As measured, PtTe2 (P-3m1) has a formation enthalpy of -14 kcal/mol (298 K). r2SCAN gives platinum ditelluride (PtTe2) (Pnma, #62) (remark: doubtful: it includes the strain energy of another functional's geometry) a formation energy per atom of -0.4 eV/atom.